DFT results

HISS predicts that the (001) surface plane of α-AgVO3 (10.6 Å film) has an ionization potential (IP) of 8.40 eV.

r2SCAN+SOC predicts that the (11-20) surface plane of AlBiS2 (R-3m) (10.5 Å film) has an ionization potential (IP) of 5.26 eV.

HSE06 predicts that the (001) surface plane of Pb2SO4F2 (C2/c) (8.2 Å film) has an ionization potential (IP) of 6.92 eV.

PBEsol predicts that the (11-20) surface plane of BaRhO6I (P312) (7.9 Å film) has an ionization potential (IP) of 5.37 eV.